First-principles data

| compound | symmetry | system | theory | remark | isotropic hyperfine coupling constant of ⁶⁷Zn [MHz] | Zn-67 anisotropic HFCC A_dip (A∥ = A_iso + 2A_dip) [MHz] |
|---|---|---|---|---|---|---|
| wurtzite ZnO | P63mc | Ag on Zn's site next to In on Zn's site, charge +1, spin 1/2, about C1 symmetry, nucleus: Zn with 4 O at 1.95 to 1.99 Å, 3.05 Å from the atom with the most spin | r²SCAN on HSE06 geometries | the isotropic part lacks core polarization | -7.27 | 1.19 |
| wurtzite AlN | - | Zn(Al)-Be(Al), charge +1, spin 3/2, about Cs symmetry, nucleus: Zn with 4 N at 1.91 to 2.17 Å, part of the defect, 5.13 Å from the atom with the most spin | DD-PBE0 on HSE06 geometries | a lower, rearranged state exists; a state with opposed spins is lower; the ground state is unsure; the isotropic part lacks core polarization | -45.6 | -1.53 |